formula; case; functional; remark; result
reaction Rh(C2H4)2(acac)* → Rh(C2H4)(acac)* + C2H4* on Rh(111) precovered with 15.9 Zn per nm²; 1.57 nm² cell, acac: acetylacetonate; harmonic transition-state theory on RPBE//rev-vdW-DF2; "may be too fast, as any rise to the separated fragments isn't counted; the reactant is unbound in this method, so this means little"; "log10 of the forward rate constant in s⁻¹ (200 °C) 1.1; log10 of the forward rate constant in s⁻¹ (300 °C) 3.4; log10 of the forward rate constant in s⁻¹ (400 °C) 5.0"
HCOOH* dissociation to HCOO* + H* on F/Mo(321) with 10.8 F atoms/nm²; 1.11 nm² of surface per periodic cell; harmonic transition-state theory on r²SCAN+rVV10//rev-vdW-DF2; the same calculation in rev-vdW-DF2 missed its lab check on clean surfaces' barriers; "log10 of the forward rate constant in s⁻¹ (200 °C) 7.3; log10 of the forward rate constant in s⁻¹ (300 °C) 8.3; log10 of the forward rate constant in s⁻¹ (400 °C) 9.1; log10 of the backward rate constant in s⁻¹ (300 °C, per site at unit coverages) 1.9"
reaction Ru(hfac)2(CO)2* → Ru(hfac)(CO)2* + hfac* on Ru(0001); hfac: hexafluoroacetylacetonate; harmonic transition-state theory on RPBE//rev-vdW-DF2; "the saddle is mainly another motion than the bond's breaking; the reactant is unbound in this method, so this means little"; "log10 of the forward rate constant in s⁻¹ (200 °C) 13.0; log10 of the forward rate constant in s⁻¹ (300 °C) 13.1; log10 of the forward rate constant in s⁻¹ (400 °C) 13.1"
CH3CH2I(ads) → CH3CHI(ads) + H(ads) on Ir(111) at a CH2CHCH2 precoverage of 2.9 nm⁻²; 1.03 nm² of surface per periodic cell; harmonic transition-state theory on r²SCAN+rVV10//rev-vdW-DF2; "the same calculation in rev-vdW-DF2 missed its lab check on clean surfaces' barriers; the layer rearranges into a higher form than its reference, and a lower one may exist"; "log10 of the forward rate constant in s⁻¹ (200 °C) 2.7; log10 of the forward rate constant in s⁻¹ (300 °C) 4.3; log10 of the forward rate constant in s⁻¹ (400 °C) 5.5; log10 of the backward rate constant in s⁻¹ (300 °C, per site at unit coverages) 2.2"
Al(CH3)2ClI* → Al(CH3)2I* + Cl* step on a θ-CuAl2(101) slab with mixed Al/Cu termination; -; harmonic transition-state theory on RPBE//rev-vdW-DF2; -; "log10 of the forward rate constant in s⁻¹ (200 °C) 8.5; log10 of the forward rate constant in s⁻¹ (300 °C) 9.2; log10 of the forward rate constant in s⁻¹ (400 °C) 9.6"